DFT results

When AlAs (F-43m) is measured, the static permittivity is 10.06 (300 K). We ran PBEsol on cubic aluminium arsenide and found that its static relative permittivity is 11.5.
We ran vdW-DF3-opt2 on rhombohedral Ir2CuAl4 (space group R-3m) (remark: doubtful: it includes the strain energy of another functional's geometry) and found that its formation energy per atom is -0.69 eV per atom.
We ran WC on trigonal RaMgPH (space group P3m1) ((0001)-plane biaxial strain: +1%, cell clamped out of plane) and found that its calculated lowest direct band-gap energy E_dir is 2.183 eV.
We ran PBEsol on rhombohedral Pb3Ta2O8 (space group R-3m) (in the Ba3Ta2O8 lattice) (remark: without LO-TO splitting) and found that its highest Γ-point phonon frequency is 863 cm^-1.
We ran vdW-DF3-opt1 on tetragonal CaIrRuSn2 (space group I-4m2) and found that its formation energy per atom is -0.30 eV per atom.
We ran MS0 on orthorhombic ThSeF2 (space group Pmmn) and found that its average volume per atom is 17.3 Å³/atom.
We ran PET-MAD-S 1.6 (machine-learned potential) on Cs2PoBrCl5 (space group I4mm) and found that its average volume per atom is 34.0 Å³/atom.
We ran PBEsol on SrCo2In2 (space group I4/mmm) and found that its electronic density of states near the Fermi level (within about 0.2 eV) is 0.852 states/eV per atom, its Hill shear modulus is 35.17 GPa, its polycrystalline Young's modulus (Hill) is 92.67 GPa, its elastic stiffness coefficient c11 is 132.0 GPa, its elastic stiffness coefficient c12 is 46.35 GPa and its elastic stiffness coefficient c13 is 69.53 GPa.
We ran HSE06 on SrGa2S4 (space group I422) (remark: doubtful: it includes the strain energy of another functional's geometry) and found that its formation energy per atom is -1.29 eV per atom.
When rhombohedral Li3CuCl4 (space group R3m) is calculated with PBEsol, the harmonic mean of the directional hole effective masses is 1.392 m0, the Hill shear modulus is 8.94 GPa, the polycrystalline Young's modulus (Hill) is 24.55 GPa, the elastic stiffness coefficient c11 is 49.80 GPa and the elastic stiffness coefficient c12 is 28.18 GPa.
When monoclinic MgInAlSe2S2 (space group C2) is calculated with PBEsol (remark: doubtful), the harmonic mean of the directional hole effective masses is 1.138 m0.
When rhombohedral Ba2La4SO7 (space group R3m) ((0001)-plane biaxial strain: +4.5%, cell clamped out of plane) is calculated with GAM, the strain-induced change in total energy is 38.41 meV per atom and the mean in-plane stress σ_∥ (positive = tensile) is 5.970 GPa.